Simulation summary

Task: estimate the hybrid DFT (HSE06) result for Zr6PtIn (space group Pm-3).
Answer: computed band gap 0.00 eV

Task: estimate the AM05 result for CsGeSbI6 (space group P312) (on the lattice of TlGeSbI6).
Answer: computed band gap 2.14 eV

Q: What does evGW0@PBEsol give for Cs2Na2OIBr (space group I4mm)?
A: The computed band gap is 3.20 eV.

Task: estimate the QSGW result for SnSrP2O8 (space group C2/m).
Answer: computed band gap 8.11 eV
When SnSrP2O8 (phase not stated) is measured, the optical gap is 3.76 eV (UV absorption edge, UV-Vis absorption).

Q: What does DD-PBE0 give for KAgF2 (space group P63/mmc) (+3% biaxial strain in the (11-20) plane)?
A: The computed band gap is 5.91 eV.

Q: What does hybrid DFT (HSE06) give for In2STeSe (space group Cc)?
A: The computed band gap is 1.92 eV.

Q: What does hybrid DFT (HSE06) give for CrTiNa2S4 (space group P2/m) (remark: doubtful)?
A: The computed band gap is 1.35 eV.

Task: estimate the HISS result for CsK4CuO2Se (space group P4/mmm) (-1.5% uniaxial strain along [001]).
Answer: computed band gap 3.12 eV